First-principles data

## cubic Os4TlSb12 (No. 204), (110)-oriented surface
DFT-r2SCAN results
surface energy γ: 0.87 J/m²

## AgSbSeS (Pnma)
r2SCAN+D4 results
formation energy per atom: -0.24 eV/atom

## rhombohedral Sr2RhCu (No. 160)
r2SCAN+rVV10 results
crystal density: 4.64 g/cm^3
ΔE vs. competing phases: -20 meV/atom
cohesive energy (E_coh): 3.63 eV/atom
DOS(E_F): 0.59 per eV per atom

## tetragonal Ni4Pt (No. 87)
DFT-r2SCAN results
formation energy per atom: -0.07 eV/atom

## cubic Cu3TiTe4 (No. 215), (100)-oriented surface, sites: 2
RPA, on RPBE's structures results
remark: relaxed again to a volume 14% larger than its try's
ΔE_ads of CO at the RPA level: -0.94 eV

## trigonal Sr9Bi2Te6 (No. 164)
r2SCAN+rVV10 results
crystal density: 5.01 g/cm^3
ΔE vs. competing phases: 76 meV/atom
cohesive energy (E_coh): 3.92 eV/atom

## cubic NaIn2O4 (No. 227)
DFT-r2SCAN results
maximum atomic magnetic moment μ_max: 0.25 μ_B
saturation magnetic polarisation J_s: 0.12 T
magnitude of the spin polarisation P at the Fermi energy: 100 %
energetic preference for ferromagnetism over the lowest-lying alternative ordering: 9 meV per magnetic atom

## ThHf2O6 (Pnma)
DFT-HSE06 results
volume per atom: 13.4 Å³/atom

## trigonal Na4Mg2Sn6B9N9Se16 (No. 156)
r2SCAN+rVV10 results
elongation ratio of the Wulff shape: 1
Wulff area ratio A_{hkl}/A_total for the dominant form: 80 %

## rhombohedral Lu2NiSb2 (No. 160)
DFT-r2SCAN results
formation energy per atom: -1.03 eV/atom

## monoclinic TiGeO4 (No. 13)
DFT-r2SCAN results
crystal density: 5.27 g/cm^3
ΔE vs. competing phases: 30 meV/atom
cohesive energy (E_coh): 5.86 eV/atom

## K6Pt2(HSO3)(HSeO3)(SO3)2Cl4 (P1)
DFT-r2SCAN results
volume per atom: 18.8 Å³/atom

## trigonal CaTe2O7 (No. 152)
DFT-r2SCAN results
crystal density: 5.12 g/cm^3
ΔE vs. competing phases: 63 meV/atom
cohesive energy (E_coh): 4.14 eV/atom

## cubic Li3IrPd4Cd4In4 (No. 215)
r2SCAN+rVV10 results
volume per atom: 16.9 Å³/atom

## triclinic TaSbO4F2 (No. 2)
DFT-r2SCAN results
elongation ratio of the Wulff shape: 1.85
flatness of the minimum-surface-energy crystal shape: 1.02
Wulff area ratio A_{hkl}/A_total for the dominant form: 39 %
surface energy weighted by Wulff facet area fractions: 0.54 J/m²
5 nm particle formation energy: -2.430 eV/atom
Wulff shape sphericity Ψ: 0.78

## orthorhombic KP4N7 (No. 62), carbon substitutional on nitrogen
r2SCAN, against HSE06's band edges results
donor ionization energy: 5.08 eV
deepest defect level measured from the nearest band edge: 1.64 eV
acceptor CTL w.r.t. VBM: 1.64 eV
classical carrier capture barrier ΔE_b: 2.31 eV

## orthorhombic CuTcO4 (No. 63)
r2SCAN+U+rVV10 results
compression modulus: 47 GPa

## tetragonal Sc15N17 (No. 107)
r2SCAN+rVV10 results
magnetization M: 0.00 Bohr magnetons per atom

## Co5Ni2 (C2/m)
DFT-r2SCAN results
crystal density: 9.19 g/cm^3
ΔE vs. competing phases: 23 meV/atom
cohesive energy (E_coh): 4.68 eV/atom
DOS(E_F): 0.79 per eV per atom

## hexagonal NbP (No. 194)
DFT-r2SCAN results
crystal density: 6.36 g/cm^3
ΔE vs. competing phases: 371 meV/atom
cohesive energy (E_coh): 5.64 eV/atom
DOS(E_F): 0.64 per eV per atom
experiment: NbP (β-NbP): density 6.48 g/cm³

## tetragonal Cu2CdSiSe4 (No. 111)
r2SCAN+rVV10 results
compression modulus: 70 GPa

## orthorhombic Ba2Sc2O5 (No. 65), (201)-oriented surface
DFT-r2SCAN results
surface energy γ: 0.90 J/m²

## monoclinic GaP6N11 (No. 8), hydrogen at an interstitial site
the study of a defect in DD-RSH-CAM (with r2SCAN+rVV10's lattice and size correction) results
interstitial H donor level below the CBM (DD-RSH-CAM): 0.76 eV
E_A − E_VBM of the defect (DD-RSH-CAM): 3.01 eV
deepest defect level from the nearest band edge (DD-RSH-CAM): 0.76 eV
H⁺ interstitial formation energy for E_F at the top of the valence band (DD-RSH-CAM, chemical potential set by H2 gas): -0.99 eV

## orthorhombic K2SiO3 (No. 64)
DFT-r2SCAN results
crystal density: 2.73 g/cm^3
ΔE vs. competing phases: -31 meV/atom
cohesive energy (E_coh): 5.01 eV/atom
experiment: K2SiO3 (orthorhombic): density 2.417 g/cm³

## rhombohedral NaIrS2 (No. 166)
DFT-HSE06 results
computed direct gap E_g^dir: 2.29 eV
computed electronic band gap E_g with SOC included: 2.21 eV

## SrSi7P10 (P1)
DFT-r2SCAN results
crystal density: 2.69 g/cm^3
ΔE vs. competing phases: -5 meV/atom
cohesive energy (E_coh): 4.14 eV/atom

## TaW3 (Cmcm)
DFT-r2SCAN results
elastic shear modulus: 132 GPa
elastic modulus: 344 GPa

## Pt5In3 (Cmmm)
DFT-r2SCAN results
formation energy per atom: -0.51 eV/atom

## cubic Mn2WSi (No. 225), compare: mixture
DFT (LDA) results
V_LDA: 11.53 Å³/atom
LDA-calculated formation enthalpy ΔH_f at 0 K: -0.322 eV/atom

## tetragonal CaRuSb (No. 129)
DFT-r2SCAN results
magnetization M: 0.00 Bohr magnetons per atom

## trigonal Li2HfBr6 (No. 162)
HSE06+D3 results
computed direct gap E_g^dir: 4.14 eV
computed electronic band gap E_g with SOC included: 3.72 eV
crystal density: 5.03 g/cm^3
ΔE vs. competing phases: 54 meV/atom

## Mo2Os2N (P63/mmc), (10-10) surface, slab: large
DFT-r2SCAN results
E_ad of N using r²SCAN: -1.53 eV
E_ad of O using r²SCAN: -1.47 eV
r²SCAN adsorption energy difference ΔE_N* − ΔE_O*: -0.07 eV